- SnGeSe3 (space group P21/c): r²SCAN (remark: doubtful: it includes the strain energy of another functional's geometry) formation energy from the elements -0.37 eV per atom